First-principles data

Calculations on FeB-type TiB with r²SCAN yield an incompressibility of 216 GPa.